HfTaSe4 [C2/m]; r2SCAN+rVV10; ⟨V_Bader⟩(Hf) 12.9 Å3; ⟨V_Bader⟩(Ta) 13.7 Å3; ⟨V_Bader⟩(Se) 28.6 Å3
PdIn₅S₈ [F4̄3m, #216]; DFT-r2SCAN; volume per atom 23 Å³/atom